* low-density amorphous InGaZnO4 (5.24 g/cm³), O atom (bonded to 2 Ga and 1 Zn; 3.96 Å from the defect) at interstitial H (charge -1; as a hydroxyl; nearest metals Zn at 2.5 Å, In at 2.5 Å, In at 2.6 Å, Zn at 2.6 Å and In at 3.6 Å): LAK on r2SCAN geometries (remark: such values missed their lab check; a learned potential made the glass; metals trap two of the electrons, and in HSE06 such forms are almost never as stable as charge +1; includes a lasting rearrangement of the glass) ¹⁷O C_Q 5.11 MHz
* amorphous oxide with a metal composition of In:Ga:Zn = 3:1:1, O atom (bonded to 2 In and 2 Zn; 2.58 Å from the defect) at an O vacancy (charge +2; the missing O was bonded to 2 In and 2 Zn; nearest metals Zn at 2.2 Å, In at 2.4 Å, In at 2.5 Å, Zn at 2.7 Å and Ga at 3.4 Å): DFT (r2SCAN) (remark: such values missed their lab check; a learned potential made the glass) ¹⁷O C_Q 1.87 MHz, asymmetry ηQ of the quadrupole coupling tensor 0.67
* a-InGaO (In:Ga = 3:1), O atom (bonded to 4 In; 3.17 Å from the defect) at interstitial H (charge +1; as a hydroxyl; nearest metals In at 2.5 Å, In at 2.6 Å, In at 2.8 Å, In at 2.9 Å and In at 2.9 Å): LAK on r2SCAN geometries (remark: such values missed their lab check; a learned potential made the glass) ¹⁷O C_Q -0.97 MHz
* amorphous In-Ga oxide (In:Ga = 1:2), O atom (bonded to 3 Ga; 3.39 Å from the defect) at interstitial H (charge -1; as H on metal; nearest metals In at 1.9 Å, In at 1.9 Å, Ga at 2.7 Å, Ga at 2.8 Å and Ga at 3.3 Å): LAK on r2SCAN geometries (remark: such values missed their lab check; a learned potential made the glass; usually not the lowest form at this charge) ¹⁷O C_Q 4.73 MHz